First-principles data

compound; space group; case; functional; remark; work function [eV]
La4Br5Cl; C2/m; (010) surface, 8.0 Å film; HSE06; doubtful: this k-mesh is coarse for a metal; 2.60
monoclinic Ni₄Au₂Sn₇; C2/m, No. 12; (100) surface, 13.2 Å film; vdW-DF2; -; 4.40
hexagonal CaYS₂; P6₃/mmc, No. 194; (112̄0) surface, 5.8 Å film; LDA; -; 2.90
monoclinic Zr₃Se₄; C2/m, No. 12; (001) surface, 11.8 Å film; LDA; -; 4.85
Zr₄CSb₂As; -; (112̄0) surface slab, about 7 Å thick; r2SCAN; -; 4.04
tetragonal V₅Al₃; I4̄m2, No. 119; (100) surface, 5.5 Å film; HSE06; -; 4.53
trigonal GaAl₃N₃Sb; P3m1, No. 156; isolated sheet, 2 layers; LDA; doubtful: the differences between the cells may be largely numerical noise or rounding; 4.81
rhombohedral Pt₃Ag; R3̄m, No. 166; (112̄0) surface, 4.1 Å film; r2SCAN+SOC; -; 4.95
La6GeTe5; C2/m; (010) surface, 20.2 Å film; HSE06; -; 2.76
orthorhombic ScPtIn₂; Cmcm, No. 63; (001) surface, 15.1 Å film; r2SCAN; -; 4.06
monoclinic Sc₆GeS₅; C2/m, No. 12; (010) surface, 16.5 Å film; TM; -; 2.99
tetragonal CaIr₂Sn₂; P4/nmm, No. 129; (110) surface, 8.7 Å film; SCAN+rVV10; -; 4.33